{"compound": "Rh interstitial in a-In2O3", "system": "Fermi level at mid-gap", "method": "r²SCAN", "remark": "not checked against measurements; a learned potential made the glass; charge or spin leaves the guest in some cells", "most stable charge state [e]": 3}